DFT results

r²SCAN run on La3YCu4 [P4/mmm] finished: occupation n_3d per Cu atom = 9.7, copper 3d band centre (filled states only, Fermi level at zero) = -3.07 eV
r²SCAN run on AuNi2Sc5 [I4/mcm] finished: Vzz at the Ni nucleus = -4.27 ×10²¹ V/m², electric field gradient asymmetry η at the nickel nucleus = 0.18, magnitude of the Ni quadrupole coupling constant = 16.7 MHz, highest nuclear quadrupole resonance frequency of nickel = 8.41 MHz
r2SCAN+rVV10 run on WTe2I [Pmmn] finished: minimum tungsten–tellurium bond distance d_min = 2.71 Å, closest I–I contact distance = 3.10 Å
r²SCAN run on lanthanum sulphate (La2(SO4)3) [C2/c] finished: energy above hull (E_hull) = 0.0 meV/atom, cohesive energy (E_coh) = 5.33 eV per atom, density = 3.74 g/cc; vs expt.: density = 3.6 g/cm³ (given as specific gravity)